Computed values

r²SCAN on HSE06 geometries predicts that a vacancy of Al next to a vacancy of O in θ-Al2O3 (C2/m) (charge 0, spin 1/2, on the Al site with 4 O at a mean 1.77 Å and the O site with 3 Al at a mean 1.83 Å, about Cs symmetry, nucleus: O with 4 Al at 1.81 to 2.03 Å, 2.61 Å from the atom with the most spin, mean of 2 alike) has an oxygen-17 quadrupole coupling constant (QCC) of -0.93 MHz and a Voronoi spin population of the atom of 0.034 electrons.
r²SCAN on HSE06 geometries gives P on Si's site next to interstitial H in α-quartz SiO2 (P3221) (charge -1, spin 1/2, about C1 symmetry, nucleus: O with 1 Si at 1.59 Å and 1 P at 1.73 Å, 1.73 Å from the atom with the most spin) (remark: this charge is never the stable one) an oxygen-17 quadrupole coupling constant (QCC) of -5.29 MHz and a Voronoi spin population of the atom of 0.092 electrons.
DD-PBE0 on HSE06 geometries gives the N–N complex (N_i–N_i) in monoclinic HfO2 (P2_1/c) (charge +1, spin 1/2, about C1 symmetry, nucleus: O with 3 Hf at 2.04 to 2.12 Å, 2.53 Å from the atom with the most spin) (remark: this charge is never the stable one; the sign means little, as η is near 1) an oxygen-17 quadrupole coupling constant (QCC) of -0.92 MHz.